Simulation summary

Within r2SCAN+D3(BJ)-ATM, CaIn<sub>2</sub>Se<sub>4</sub> (I422, #97) (remark: doubtful) is found to have a mean electron mass of 0.35 m_e.

Within PET-OMAD-S (machine-learned potential), Cd3SeTe2 (Immm) is found to have a volume of 25.5 Å³/atom.

Br<sub>4</sub>VZn (C2/m, #12) was studied in rVV10 (remark: not the ground state), where its net moment equals 0.50 μB/atom.

Within PBEsol, Fe<sub>3</sub>IrSc<sub>2</sub> (R-3m, #166) is found to have a bulk modulus of 151 GPa.

InLiSe<sub>2</sub> (I4<sub>1</sub>/amd, #141) was studied in r2SCAN, where its volume equals 21.9 Å³/atom.

AlInMo<sub>2</sub>O<sub>8</sub> (P-3m1, #164) (+1% biaxial strain in the (0001) plane) was studied in r2SCAN, where its lowest optical phonon at the zone centre (negative if imaginary) equals 32.44 cm⁻¹, its mean electronic relative permittivity equals 3.483, its long-wavelength refractive index (mean over directions) equals 1.866 and its birefringence (extraordinary less ordinary index) equals -0.098.

Within HSE06, CsNaTeBr4Cl2 (C2) is found to have a lowest optical phonon at the zone centre (negative if imaginary) of 17.33 cm⁻¹.

Within PBEsol, AsOScZn (P4/nmm, #129) (remark: doubtful) is found to have a static permittivity of 50.3.

Within r2SCAN, AlAsInSb (Pmm2, #25) (+2.4% uniaxial strain along [010]) is found to have a lattice constant a of 4.316 Å, a lattice constant b of 4.443 Å, a lattice constant c of 12.07 Å, a density of 4.858 g/cm³, a mean distance to the nearest neighbour of 2.626 Å and a shortest distance from As to its first shell of neighbours of 2.510 Å.

Within HSE06, Al<sub>2</sub>GaInSb<sub>4</sub> (P-4m2, #115) is found to have a calculated smallest direct gap of 1.178 eV.

Within HSE06+BSE, powellite (CaMoO<sub>4</sub>) is found to have a binding energy of the lowest direct exciton of 1.371 eV, an energy of the lowest bright exciton of 3.811 eV and a refractive index at 589 nm with excitons of 2.108. Experimentally, it has a refractive index of 1.97.

HgNa<sub>2</sub>S<sub>3</sub>SiTe (Cm, #8) was studied in r2SCAN, where its volume equals 25.5 Å³/atom.